Q: What does PBEsol ΔSCF on r²SCAN+rVV10 geometries give for a surface Ir atom (bonded to 9 Ir, and to Co of the adsorbate; level with the adsorbate-free surface's top heavy atom) beside reacted Co(CO)3(NO) (split into C2CoNO3 (on Ir) and CO (on Ir)) on bare Ir(111) (coverage 0.98 per nm²) (remark: its lab check passed, but had no case like this; other products may be lower)?
A: The core-level Ir 4f7/2 binding energy (from the Fermi level, calibrated to one measured line) is 60.37 eV and the core-level Ir 4f7/2 binding-energy shift (relative to the substrate's own line) is -0.44 eV.